Simulation summary

* Zn2CdMgO4 (I4/mmm): PBE+D3 (remark: doubtful: the cell and its end members may not have kept one structure) mixing enthalpy with respect to P4/mmm MgZnO2 and P4/mmm CdZnO2 19.13 meV atom⁻¹
* Sn3S5Se (Cm): GLLB-SC (remark: doubtful) mh* (harmonic average over directions) 0.673 mₑ
* BaPd2As2 (P2/m), neutral Ba vacancy, 30-atom cell, from the pure elements: PET-OMat-S (machine-learned potential) (remark: doubtful: it relaxed to a cell whose proportions differ from the given one's by over 8%) formation energy 3.41 eV
* Sn2ReMoS8 (P3m1), V_Sn^0 defect (site 1 of 2), calculated in a cell of 36 atoms: PBE+D3(BJ) near-Fermi-level density of states (DOS, window half-width ≈ 0.4 eV) 0.443 states/eV per atom
* Sn2CuPd (Pnnm), (010) slab, t_film = 3.5 Å: DFT (PBEsol) mean NN distance 2.580 Å, height difference between the highest and lowest nuclei in the film 1.756 Å, shortest nearest-neighbor distance 2.569 Å
* InMo3Te3 (P6_3/m), (0001) slab, t_film = 9.2 Å: DFT (r2SCAN) calculated lowest direct band-gap energy E_dir 0.196 eV
* Si2GeN4 (P21/m): HSE06@PBE calculated width of the largest electronic gap close to EF 5.229 eV, calculated gap between the highest occupied and lowest unoccupied levels 5.229 eV
* FeS (iron(II) sulfide), sheet: DFT (PBE) unit-cell edge length a 3.590 Å, mean NN distance 2.170 Å, vertical height h between the lowest and highest atoms 2.437 Å, avg. distance from S to its 4 NNs 2.170 Å
* SbInSe2Te (Cm): DFT (LDA) (remark: doubtful) near-Fermi-level density of states (DOS, window half-width ≈ 0.4 eV) 0.224 states/eV per atom
* Ge2N2O (Cmc21), (110) surface, 19.7 Å film: RPBE (remark: doubtful: it includes the strain energy of another functional's geometry) E_surf 1.19 J m⁻²
* ordered Al0.5Ga0.5N (P3m1), Cu_i^0 defect, calculated in a cell of 36 atoms: DFT (LDA) calculated width of the largest electronic gap close to EF 2.426 eV, calculated gap between the highest occupied and lowest unoccupied levels 0.000 eV
* V2CdMnO7 (C2): AM05 (remark: not the ground state) formation energy from the elements -2.11 eV atom⁻¹
* Na2BrF (P4/mmm), (110) surface, 8.4 Å film: DFT (PBE) E_surf -0.04 J m⁻²
* L12 PdCu3 (Pm-3m), (111) surface, 10.6 Å film: DFT (PBE) (remark: doubtful: it includes the strain energy of another functional's geometry) E_surf 1.24 J m⁻²
* BiSb3Te6 (Cm), sheet, 3 layers: hybrid DFT (HSE06) electron affinity 4.26 eV
* AlGaLa2O6 (R-3), Pb_Ga defect, sublattice concentration 1/4: PBE+D3(BJ) total spin moment per cell 1 Bohr magnetons, maximum atom-resolved spin moment 0.434 Bohr magnetons